Simulation summary

Ta3CoAl2C(111) surface [Fd-3m, no. 227] / DFT-r2SCAN / H adsorption energy (r2SCAN): -1.26 eV
Au6CdIn [Amm2, no. 38] / DFT-r2SCAN / formation energy from the elements: -0.15 eV atom⁻¹
HfZrN2 [R-3m] / DFT-r2SCAN / atomic volume: 11.8 A^3/atom
YBO3 [Pnma] / an optimally tuned hybrid (PBE-based, with a spin-orbit correction) / calculated band gap indirectness (E_dir − Eg) from the optimally tuned hybrid: 0.00 eV